Simulation summary

[r2SCAN] FrCs3Br4 (Cmmm), -0.75% biaxial strain in the (010) plane (remark: without LO-TO splitting): highest optical phonon frequency at Γ = 86 cm⁻¹
[PBEsol] HfMgN4TiZn (P2/m, No. 10), +2.4% (001) biaxial strain: volume = 10.7 Å³ per atom
[PET-OMAD-S (machine-learned potential)] Al2IrPt (Cmme, No. 67): G_VRH = 83.87 GPa, E_Hill = 220.6 GPa, ν_VRH = 0.315, polycrystalline longitudinal sound velocity = 4.897 km/s, transverse elastic wave velocity in the polycrystal = 2.545 km/s, Debye temperature ΘD from the average sound velocity = 350.6 K
[HSE06] Li2SnGeSe3S (Cm): mean interatomic distance between sulfur and its 3 nearest neighbouring atoms = 2.406 angstrom, mean interatomic distance between selenium and its 3 nearest neighbouring atoms = 2.525 angstrom